Computed values

rev-vdW-DF2//r2SCAN+rVV10 predicts that the etch step (*O)3Si(OH) + HCl(g) → (*O)3SiCl + H2O(g) (HCl replacing OH) on trimethylsilylated amorphous SiO₂ (2.1 OSi(CH3)3 nm⁻², 2.1 OH nm⁻²) (at the Si that starts bonded to O at 1.60, O at 1.61, O at 1.62 and O at 1.65 Å, whose 1.62 Å bond breaks, 1.45 nm² cell) (remark: r2SCAN+rVV10 missed its lab check on barriers; one patch of a glass that a learned potential made; one site of one small amorphous model) has an E(TS) − E(adsorbed reactants) of 1.23 eV, a transition-state energy relative to the separated reactants of 0.95 eV, an energy barrier for the back reaction from the adsorbed product complex of 0.49 eV and a max(E_later − E_earlier) over all pairs of states on the reaction pathway, desorption included of 1.23 eV.